First-principles data

formula; space group; case; functional; remark; formation energy per atom [eV per atom]
SiTa; I-4m2, No. 119; -; GGA-PBE; -; 0.14
La2FeAlO6; P4/mmm, No. 123; -; GGA-PBE; -; -2.81
HfSi3C4; P3m1; -; GGA-PBE; -; -0.16
Er3Ni20C6; Fm-3m, No. 225; -; GGA-PBE; -; -0.01
Ga2AlP3; Cmc21, No. 36; 33% unlike-species pairs, Cmc21 ordering; RPBE; doubtful: it includes the strain energy of another functional's geometry; -0.47
GeSn3C6; Cm, No. 8; -; WC; doubtful: it includes the strain energy of another functional's geometry; 0.79
Ti3Ta3C4N2; P4mm, No. 99; -; PET-OMat-S (machine-learned potential); -; -1.02
Mo2Cr; P-3m1, No. 164; -; GGA-PBE; -; 0.41